Computed values

zirconium(III) nitride (ZrN) in P6₃/mmc / PBEsol (remark: doubtful) / average Fermi velocity 4.800 10⁵ m/s
TaNbAsP in Imm2, under biaxial strain of +1% in the (100) plane, other dimensions fixed / PBE / average Fermi velocity 3.447 10⁵ m/s / strain energy Es 3.936 meV per atom / direction-averaged in-plane stress σip (positive for tension) 3.917 GPa
SiSn in Pm-3m / PBE / average Fermi velocity 13.70 10⁵ m/s
AlGa in P4/mmm, at p = 4 GPa / PBEsol / average Fermi velocity 14.79 10⁵ m/s
RuCoNiAl in F4̄3m / PW91 / average Fermi velocity 1.900 10⁵ m/s / highest spin moment of any atom 1.096 μ_B
RuCoGa₂ in Fm3̄m / PBEsol / average Fermi velocity 5.445 10⁵ m/s / Hill shear modulus 97.34 GPa / isotropic Young's modulus in the Voigt–Reuss–Hill (VRH) scheme 253.6 GPa / stiffness matrix element C11 324.8 GPa / stiffness matrix element C12 158.4 GPa / stiffness matrix element C44 108.1 GPa
bismuth(I) iodide (BiI) in Pm3̄m / PBE / average Fermi velocity 7.791 10⁵ m/s
hcp nickel in P6₃/mmc / WC (remark: doubtful) / average Fermi velocity 2.012 10⁵ m/s
L12 TiPd3 in Pm-3m / PBE / average Fermi velocity 2.599 10⁵ m/s
Hg₂AsCl in R3m / revPBE (remark: doubtful) / average Fermi velocity 3.263 10⁵ m/s
WTa₃ in P4/mmm / PBEsol (remark: doubtful) / average Fermi velocity 5.908 10⁵ m/s
ZrTiN₂ in P6̄m2 / PBEsol (remark: doubtful) / average Fermi velocity 4.302 10⁵ m/s
elemental magnesium (Mg) in Fm3̄m / TPSS (remark: doubtful) / average Fermi velocity 11.03 10⁵ m/s
rock-salt cerium monoxide, -1% isotropic strain within the (111) plane / PBEsol / average Fermi velocity 1.972 10⁵ m/s / strain energy Es 2.588 meV per atom / direction-averaged in-plane stress σip (positive for tension) -2.476 GPa
PtCoOSe in R3m, +0.8% isotropic strain within the (0001) plane / PBEsol / average Fermi velocity 3.325 10⁵ m/s / strain energy Es 0.857 meV per atom / direction-averaged in-plane stress σip (positive for tension) 1.748 GPa
simple cubic germanium in Pm3̄m / r2SCAN (remark: doubtful) / average Fermi velocity 14.49 10⁵ m/s
manganese monotelluride (MnTe) in P6₃/mmc / vdW-DF / average Fermi velocity 2.900 10⁵ m/s / highest spin moment of any atom 4.036 μ_B; vs measured: ordered moment = 5 μB (NiAs type, for Mn)
CoRuAl in F4̄3m / LDA / average Fermi velocity 2.103 10⁵ m/s / highest spin moment of any atom 1.437 μ_B
Mg₂PdZn in P4/mmm, +1% [001] uniaxial strain, lateral dimensions fixed / LDA (remark: doubtful) / average Fermi velocity 9.517 10⁵ m/s
V₂CSi in R3̄m / PBEsol / average Fermi velocity 2.846 10⁵ m/s
AuAg in P6̄m2 / MS2 / average Fermi velocity 12.45 10⁵ m/s
PdPb2Zn in Pmm2 / r2SCAN (remark: doubtful) / average Fermi velocity 8.726 10⁵ m/s
RbI3 in I4/mmm / r2SCAN / average Fermi velocity 4.949 10⁵ m/s
HfZrN₂ in P6̄m2, [0001] axis strained uniaxially by +3.6% / PBE (remark: doubtful) / average Fermi velocity 5.457 10⁵ m/s